Simulation summary

copper dichloride (space group I$\bar{4}$2d), element: Cu | r2SCAN+U+V (U and V by linear response) | maximum local magnetic moment (r2SCAN+U+V): 0.69 μB
Li$_4$Fe$_3$CrO$_8$ (space group C2/m) | r2SCAN+U+V (U and V by linear response) | maximum local magnetic moment (r2SCAN+U+V): 4.03 μB
elpasolite Cs$_2$KFeF$_6$, element: Fe | r2SCAN+U+V (U and V by linear response) | maximum local magnetic moment (r2SCAN+U+V): 4.04 μB
CoICl (space group Cc), element: Co | r2SCAN+U+V (U and V by linear response) | maximum local magnetic moment (r2SCAN+U+V): 2.65 μB
LiNiFeCl$_6$ (space group Pnn2), element: Fe | r2SCAN+U+V (U and V by linear response) | maximum local magnetic moment (r2SCAN+U+V): 4.13 μB
RbPdCrF$_6$ (space group F$\bar{4}$3m), element: Cr | r2SCAN+U+V (U and V by linear response) | maximum local magnetic moment (r2SCAN+U+V): 2.48 μB
NaV$_2$F$_6$ (space group P4$_2$/mnm), element: V | r2SCAN+U+V (U and V by linear response) | maximum local magnetic moment (r2SCAN+U+V): 2.27 μB
MnTcF6 (space group P2/c), element: Mn | r2SCAN+U+V (U and V by linear response) | maximum local magnetic moment (r2SCAN+U+V): 4.13 μB
rubidium copper trichloride (space group I4/mcm), element: Cu | r2SCAN+U+V (U and V by linear response) | maximum local magnetic moment (r2SCAN+U+V): 0.63 μB
LiCr$_2$F$_6$ (space group P1), element: Cr | r2SCAN+U+V (U and V by linear response) | maximum local magnetic moment (r2SCAN+U+V): 3.19 μB
β-manganese(IV) oxide, element: Mn | r2SCAN+U+V (U and V by linear response) | maximum local magnetic moment (r2SCAN+U+V): 2.74 μB
NiCoF$_6$ (space group R$\bar{3}$), element: Co | r2SCAN+U+V (U and V by linear response) | maximum local magnetic moment (r2SCAN+U+V): 1.77 μB